First-principles data

r2SCAN+rVV10//rev-vdW-DF2 predicts that SiH<sub>3</sub> on Si-terminated NbSi<sub>2</sub>(10-12) with 16.3 F atoms per nm² preadsorbed (lateral cell area: 1.53 nm²) (remark: the same calculation in rev-vdW-DF2 missed its lab check on clean surfaces; the surface itself rearranges; the layer rearranges into a higher form than its reference, and a lower one may exist; the layer has a lower arrangement that the search missed; may include a further rebuilding of the surface) has a formation energy referenced to gas-phase SiH<sub>4</sub> and H<sub>2</sub> of 0.43 eV and a weakening of adsorption relative to the clean surface (positive if weaker) of 1.40 eV.

RPBE//rev-vdW-DF2 predicts that MoCl on Si-terminated Mo<sub>3</sub>Si(110) with 5.9 O atoms per nm² preadsorbed (lateral cell area: 1.35 nm²) (remark: the same calculation in rev-vdW-DF2 missed its lab check on clean surfaces) has a formation energy, ΔE<sub>form</sub>, using solid Mo, HCl gas and H<sub>2</sub> gas as references of -0.77 eV and a weakening of adsorption relative to the clean surface (positive if weaker) of -0.12 eV.

RPBE//rev-vdW-DF2 gives atomic H adsorbed on Al-terminated γ-TiAl(110) precovered with 17.5 Al per nm² (lateral cell area: 1.37 nm²) (remark: the same calculation in rev-vdW-DF2 missed its lab check on clean surfaces) an E<sub>form</sub> (ref. H<sub>2</sub>(g)) of 0.03 eV and a weakening of adsorption relative to the clean surface (positive if weaker) of 0.43 eV.

rev-vdW-DF2 gives adsorbed CHOH on Ru(0001) with preadsorbed C<sub>2</sub>H<sub>5</sub> at 4.9 per nm² (lateral cell area: 1.02 nm²) (remark: this method missed its lab check on clean surfaces; the layer rearranges into a higher form than its reference, and a lower one may exist; an adsorbed state may be short-lived; the layer has a lower arrangement that the search missed; the search may have missed a lower arrangement of the layer) an E<sub>form</sub> (ref. CH<sub>4</sub>(g), H<sub>2</sub>O(g), H<sub>2</sub>(g)) of 1.62 eV and a weakening of adsorption relative to the clean surface (positive if weaker) of 0.47 eV.

r2SCAN+rVV10//rev-vdW-DF2 predicts that Al(N(CH3)2)2Cp adsorbed on Al-terminated D023-ZrAl3(110) (remark: the same calculation in rev-vdW-DF2 missed its lab check) has an energy of formation from gaseous Al(N(CH<sub>3</sub>)<sub>2</sub>)2Cp of -3.20 eV and a formation energy w.r.t. Al(s) + CH<sub>4</sub>(g) + NH<sub>3</sub>(g) + H<sub>2</sub>(g) of 7.25 eV.

optB88-vdW//rev-vdW-DF2 gives Ni(CO)3 adsorbed on Al-terminated NiAl(100) (remark: the same calculation in rev-vdW-DF2 missed its lab check; some starts fell apart, so it may be short-lived) a formation energy w.r.t. Ni(s) + CH<sub>4</sub>(g) + H<sub>2</sub>O(g) + H<sub>2</sub>(g) of 3.74 eV.

optB88-vdW//rev-vdW-DF2 predicts that SiH<sub>3</sub>SiH<sub>2</sub>SiH<sub>2</sub> adsorbed on silicon-terminated PtSi(011) (lattice axes b < a < c) with a precoverage of 5.1 F per nm² (lateral cell area: 1.58 nm²) (remark: the same calculation in rev-vdW-DF2 missed its lab check on clean surfaces) has a formation energy referenced to gas-phase SiH<sub>4</sub> and H<sub>2</sub> of -0.43 eV and a weakening of adsorption relative to the clean surface (positive if weaker) of 0.65 eV.

r2SCAN+rVV10//rev-vdW-DF2 gives CH<sub>2</sub>CH<sub>2</sub>I on Ir(111) at an initial Cp coverage of 1.9 nm⁻² (lateral cell area: 1.61 nm²) (remark: the same calculation in rev-vdW-DF2 missed its lab check on clean surfaces; the layer has a lower arrangement that the search missed) an E<sub>form</sub> (ref. CH<sub>4</sub>(g), HI(g), H<sub>2</sub>(g)) of 0.59 eV.

optB88-vdW//rev-vdW-DF2 predicts that CHOH(ads) on Rh(111) with an initial acetylacetonate coverage of 1.9 per nm² (1.57 nm² cell, acac: acetylacetonate) (remark: the same calculation in rev-vdW-DF2 missed its lab check on clean surfaces) has an E<sub>form</sub> (ref. CH<sub>4</sub>(g), H<sub>2</sub>O(g), H<sub>2</sub>(g)) of 1.07 eV.

HSE06 gives an interstitial H atom near the interface of HfO<sub>2</sub> with GaN(0001) (2.4 Å into the GaN from interface 2, the N face, (000-1), of GaN against HfO2, bonded to 1 N at charge +1, bonded to 3 Ga at charge -1, Fermi level at the VBM of GaN, against H2 molecules) (remark: one site in one model; not checked against measurements) a defect formation energy in charge state 0 of 2.88 eV and a defect formation energy in charge state -1 of 4.34 eV.

RPBE//rev-vdW-DF2 predicts that adsorbed COOH on Mo(110) with preadsorbed (CH<sub>3</sub>)<sub>3</sub>CN at 1.7 per nm² (lateral cell area: 1.75 nm²) (remark: the same calculation in rev-vdW-DF2 missed its lab check on clean surfaces) has an E<sub>form</sub> (ref. H<sub>2</sub>O(g), CH<sub>4</sub>(g), H<sub>2</sub>(g)) of 1.44 eV.

r2SCAN+rVV10//rev-vdW-DF2 gives HfCp2(NH)Cl adsorbed on Hf/N-terminated HfN(100) (remark: the same calculation in rev-vdW-DF2 missed its lab check) a ΔE<sub>f</sub> (vs. Hf(s), CH<sub>4</sub>(g), HCl(g), NH<sub>3</sub>(g), H<sub>2</sub>(g)) of 5.81 eV.

rev-vdW-DF2 predicts that Al(C2H5)(hfac) adsorbed on Al/Cu-terminated η2-CuAl(001) (axes b < c < a) (hfac: hexafluoroacetylacetonate) (remark: this method missed its lab check) has a ΔE<sub>f</sub> (vs. Al(s), CH<sub>4</sub>(g), H<sub>2</sub>O(g), HF(g), H<sub>2</sub>(g)) of 6.51 eV.

DD-PBE0 gives the F_O defect in amorphous InGaZnO<sub>4</sub> (O site originally coordinated by two Ga (1.89, 1.89 Å) and one In (2.20 Å), Fermi level at the CBM, referenced to ½F<sub>2</sub> and ½O<sub>2</sub>) (remark: a learned potential made the glass; not checked against measurements; one site in one model; includes a lasting rearrangement of the glass) a formation energy in charge state +1 of -0.61 eV.

HSE06 predicts that one H atom captured in an O vacancy in a-InSnZnO_x (In:Sn:Zn = 4:1:1) (averaged over sites, E<sub>F</sub> = CBM, ½O<sub>2</sub> and ½H<sub>2</sub> references) (remark: a learned potential made the glass; not checked against measurements) has a formation energy in charge state +1 of 2.48 eV.

optB88-vdW//rev-vdW-DF2 predicts that Ta(NH3)Cp adsorbed on N-terminated ε-TaN(10-11) (remark: the same calculation in rev-vdW-DF2 missed its lab check) has a formation energy w.r.t. Ta(s) + CH<sub>4</sub>(g) + NH<sub>3</sub>(g) + H<sub>2</sub>(g) of 2.89 eV.